r²SCAN predicts that YAu4Sn in P6/mmm has an interband contribution to ε_2 at 0.5 eV of 95, an interband contribution to ε_2 at 0.75 eV of 78, an interband contribution to ε_2 at 1 eV of 38, an interband contribution to ε_2 at 1.25 eV of 32, an interband contribution to ε_2 at 1.5 eV of 29 and an interband contribution to ε_2 at 2 eV of 16. r²SCAN gives trigonal Sn₂Al₂Sr in No. 164 an interband contribution to ε_2 at 0.5 eV of 6.4, an interband contribution to ε_2 at 0.75 eV of 2.2, an interband contribution to ε_2 at 1 eV of 1.5, an interband contribution to ε_2 at 1.25 eV of 4.0, an interband contribution to ε_2 at 1.5 eV of 6.0 and an interband contribution to ε_2 at 2 eV of 16. r²SCAN gives rhombohedral Sn₅Nb₆Er in No. 166 an interband contribution to ε_2 at 0.5 eV of 70, an interband contribution to ε_2 at 0.75 eV of 49, an interband contribution to ε_2 at 1 eV of 38, an interband contribution to ε_2 at 1.25 eV of 29, an interband contribution to ε_2 at 1.5 eV of 25 and an interband contribution to ε_2 at 2 eV of 20. r²SCAN predicts that Sr2Pd3CuGe4 in P-4m2 has an interband contribution to ε_2 at 0.5 eV of 69, an interband contribution to ε_2 at 0.75 eV of 47, an interband contribution to ε_2 at 1 eV of 31, an interband contribution to ε_2 at 1.25 eV of 22, an interband contribution to ε_2 at 1.5 eV of 19 and an interband contribution to ε_2 at 2 eV of 9.5. r²SCAN predicts that tetragonal CoYB₄ in No. 139 has an interband contribution to ε_2 at 0.5 eV of 32, an interband contribution to ε_2 at 0.75 eV of 17, an interband contribution to ε_2 at 1 eV of 20, an interband contribution to ε_2 at 1.25 eV of 23, an interband contribution to ε_2 at 1.5 eV of 20 and an interband contribution to ε_2 at 2 eV of 25. r²SCAN predicts that hexagonal Rh₆MoV in No. 187 has an interband contribution to ε_2 at 3 eV of 29 and an interband contribution to ε_2 at 5 eV of 7.7. r²SCAN gives orthorhombic Al₈Ga₃La₃ in No. 71 an interband contribution to ε_2 at 0.5 eV of 89, an interband contribution to ε_2 at 0.75 eV of 67, an interband contribution to ε_2 at 1 eV of 59, an interband contribution to ε_2 at 1.25 eV of 43, an interband contribution to ε_2 at 1.5 eV of 33 and an interband contribution to ε_2 at 2 eV of 28. r²SCAN gives Zr8Cu in I4/mmm an interband contribution to ε_2 at 3 eV of 17 and an interband contribution to ε_2 at 5 eV of 7.3. r²SCAN predicts that cubic ReSmBa₂O₆ in No. 225 has an interband contribution to ε_2 at 3 eV of 0.24 and an interband contribution to ε_2 at 5 eV of 4.4. r²SCAN gives La6PtZn5 in Cmmm an interband contribution to ε_2 at 0.5 eV of 71, an interband contribution to ε_2 at 0.75 eV of 47, an interband contribution to ε_2 at 1 eV of 34, an interband contribution to ε_2 at 1.25 eV of 29, an interband contribution to ε_2 at 1.5 eV of 25 and an interband contribution to ε_2 at 2 eV of 21. r²SCAN predicts that tetragonal Zn₅Pt₂Rh in No. 139 has an interband contribution to ε_2 at 0.5 eV of 40, an interband contribution to ε_2 at 0.75 eV of 37, an interband contribution to ε_2 at 1 eV of 30, an interband contribution to ε_2 at 1.25 eV of 32, an interband contribution to ε_2 at 1.5 eV of 28 and an interband contribution to ε_2 at 2 eV of 14. r²SCAN gives orthorhombic Pt₃Pd in No. 65 an interband contribution to ε_2 at 3 eV of 11 and an interband contribution to ε_2 at 5 eV of 4.3. r²SCAN predicts that tetragonal AuCu₂Pt in No. 123 has an interband contribution to ε_2 at 0.5 eV of 35, an interband contribution to ε_2 at 0.75 eV of 34, an interband contribution to ε_2 at 1 eV of 29, an interband contribution to ε_2 at 1.25 eV of 24, an interband contribution to ε_2 at 1.5 eV of 21 and an interband contribution to ε_2 at 2 eV of 17. r²SCAN gives monoclinic Pt₂Ca₃Si₄ in No. 12 an interband contribution to ε_2 at 3 eV of 12 and an interband contribution to ε_2 at 5 eV of 5.8. r²SCAN predicts that orthorhombic Zn₈CuPt₂ in No. 71 has an interband contribution to ε_2 at 3 eV of 12 and an interband contribution to ε_2 at 5 eV of 5.6. r²SCAN predicts that Hf2MoIr in P4/mmm has an interband contribution to ε_2 at 0.5 eV of 87, an interband contribution to ε_2 at 0.75 eV of 46, an interband contribution to ε_2 at 1 eV of 42, an interband contribution to ε_2 at 1.25 eV of 39, an interband contribution to ε_2 at 1.5 eV of 28 and an interband contribution to ε_2 at 2 eV of 17. r²SCAN gives tetragonal Mn₂Ti₃Hf in No. 123 an interband contribution to ε_2 at 3 eV of 15 and an interband contribution to ε_2 at 5 eV of 8.4. r2SCAN+rVV10 gives orthorhombic SrSb₂ in No. 35 an interband contribution to ε_2 at 3 eV of 13 and an interband contribution to ε_2 at 5 eV of 8.0. r²SCAN gives BaRh2Zn5 in Immm an interband contribution to ε_2 at 3 eV of 6.3 and an interband contribution to ε_2 at 5 eV of 5.4. r²SCAN predicts that hexagonal Nb₄GeC₂P in No. 187 has an interband contribution to ε_2 at 3 eV of 15 and an interband contribution to ε_2 at 5 eV of 11. r²SCAN gives trigonal Cu₈ZrSc₃ in No. 156 an interband contribution to ε_2 at 0.5 eV of 99, an interband contribution to ε_2 at 0.75 eV of 62, an interband contribution to ε_2 at 1 eV of 46, an interband contribution to ε_2 at 1.25 eV of 34, an interband contribution to ε_2 at 1.5 eV of 23 and an interband contribution to ε_2 at 2 eV of 15. r²SCAN gives orthorhombic In₂Pd₈Se in No. 71 an interband contribution to ε_2 at 3 eV of 10 and an interband contribution to ε_2 at 5 eV of 5.6. r²SCAN gives MgTiIr4Zn2 in P4/mmm an interband contribution to ε_2 at 0.5 eV of 43, an interband contribution to ε_2 at 0.75 eV of 24, an interband contribution to ε_2 at 1 eV of 17, an interband contribution to ε_2 at 1.25 eV of 17, an interband contribution to ε_2 at 1.5 eV of 20 and an interband contribution to ε_2 at 2 eV of 19. r²SCAN predicts that tetragonal Rh₂NdB₂C in No. 139 has an interband contribution to ε_2 at 3 eV of 15 and an interband contribution to ε_2 at 5 eV of 7.3. r²SCAN gives orthorhombic Mg₄Ba₃Si₄ in No. 71 an interband contribution to ε_2 at 0.5 eV of 1.7, an interband contribution to ε_2 at 0.75 eV of 4.1, an interband contribution to ε_2 at 1 eV of 4.7, an interband contribution to ε_2 at 1.25 eV of 7.9, an interband contribution to ε_2 at 1.5 eV of 13 and an interband contribution to ε_2 at 2 eV of 22. r²SCAN gives tetragonal Ag₃NiMg₄ in No. 123 an interband contribution to ε_2 at 3 eV of 5.4 and an interband contribution to ε_2 at 5 eV of 2.8. r²SCAN predicts that tetragonal AlZr₄Ge in No. 124 has an interband contribution to ε_2 at 0.5 eV of 56, an interband contribution to ε_2 at 0.75 eV of 38, an interband contribution to ε_2 at 1 eV of 32, an interband contribution to ε_2 at 1.25 eV of 24, an interband contribution to ε_2 at 1.5 eV of 19 and an interband contribution to ε_2 at 2 eV of 18. r2SCAN+U gives trigonal RuCoBiO₆ in No. 149 an interband contribution to ε_2 at 3 eV of 5.8 and an interband contribution to ε_2 at 5 eV of 6.3. r²SCAN predicts that orthorhombic RhNiW₂ in No. 25 has an interband contribution to ε_2 at 0.5 eV of 66, an interband contribution to ε_2 at 0.75 eV of 59, an interband contribution to ε_2 at 1 eV of 51, an interband contribution to ε_2 at 1.25 eV of 38, an interband contribution to ε_2 at 1.5 eV of 29 and an interband contribution to ε_2 at 2 eV of 25. r2SCAN+rVV10 predicts that monoclinic As₂Te₅ in No. 12 has an interband contribution to ε_2 at 3 eV of 24 and an interband contribution to ε_2 at 5 eV of 4.3. r²SCAN predicts that L12 Mn₃Ge has an interband contribution to ε_2 at 0.5 eV of 68, an interband contribution to ε_2 at 0.75 eV of 53, an interband contribution to ε_2 at 1 eV of 47, an interband contribution to ε_2 at 1.25 eV of 39, an interband contribution to ε_2 at 1.5 eV of 26 and an interband contribution to ε_2 at 2 eV of 23. r²SCAN gives tetragonal SnFeMn₂N in No. 123 an interband contribution to ε_2 at 3 eV of 14 and an interband contribution to ε_2 at 5 eV of 8.4.